crystal	space group	system	theory	result
Al3P2As	I-4m2	+1% biaxial strain in the (110) plane	PBEsol	lattice parameter a 3.918 angstrom; c 16.77 angstrom; ρ 2.810 g/cm³; mean NN distance 2.397 angstrom; smallest first-neighbour distance of aluminum 2.387 angstrom; maximum first-shell bond length around aluminum 2.446 angstrom
Ta2PtCu3	R-3m	-	HISS	calculated VBM–CBM gap 0.00 eV
ScAl3AsS3	Immm	-	r2SCAN	formation energy per atom -0.84 eV atom⁻¹
Hf2MnRh	P4/mmm	-	HSE06	near-Fermi-level density of states (DOS, window half-width ≈ 0.2 eV) 0.181 states/eV per atom